{"formula": "amorphous indium-gallium oxide (1:2 In:Ga)", "case": "Ga atom (bonded to 4 O; 2.54 Å from the defect) at an O vacancy (charge 0; the missing O was bonded to 1 In and 2 Ga; nearest metals Ga at 1.5 Å, In at 1.5 Å, Ga at 2.5 Å, Ga at 3.3 Å and In at 3.4 Å)", "xc": "LAK on r2SCAN geometries", "remark": "such values missed their lab check; a learned potential made the glass", "⁷¹Ga C_Q [MHz]": 31.4}
{"formula": "amorphous Ga-Zn oxide (Ga:Zn = 5:1)", "case": "Ga atom (bonded to 4 O; to 5 O without the defect; 3.73 Å from the defect) at an O vacancy with one H 3.9 Å away (charge +1; as H on metal; the missing O was bonded to 3 Ga; the metals nearest to the vacant site are Ga at 1.8 Å, Ga at 2.1 Å, Ga at 2.4 Å, Ga at 2.9 Å and Ga at 3.2 Å)", "xc": "HSE06 on r2SCAN geometries", "remark": "such values missed their lab check; a learned potential made the glass", "⁷¹Ga C_Q [MHz]": 16.2}
{"formula": "amorphous gallium-zinc oxide (2:1 Ga:Zn)", "case": "Ga atom (bonded to 4 O at 1.81 to 1.92 Å), quenched structure 7, no defects", "xc": "HSE06 on r2SCAN geometries", "remark": "such values missed their lab check; a learned potential made the glass", "⁷¹Ga C_Q [MHz]": -24.3}
{"formula": "amorphous indium-gallium oxide (1:5 In:Ga)", "case": "Ga atom (bonded to 6 O at 1.88 to 2.10 Å), quenched structure 4, no defects", "xc": "HSE06 on r2SCAN geometries", "remark": "such values missed their lab check; a learned potential made the glass", "⁷¹Ga C_Q [MHz]": 11.2}
{"formula": "a-InGaZnO (In:Ga:Zn = 1:4:1)", "case": "Ga atom (bonded to 4 O; 3.88 Å from the defect) at interstitial H (charge -1; as H on metal; nearest metals In at 1.9 Å, In at 2.1 Å, Ga at 2.8 Å, In at 3.0 Å and Ga at 3.0 Å)", "xc": "LAK on r2SCAN geometries", "remark": "such values missed their lab check; a learned potential made the glass; usually not the lowest form at this charge", "⁷¹Ga C_Q [MHz]": 24.3}